thallium scandium indium selenide Tl2ScInSe4 [I-42m] / DFT-HSE06 / calculated electronic band gap 1.39 eV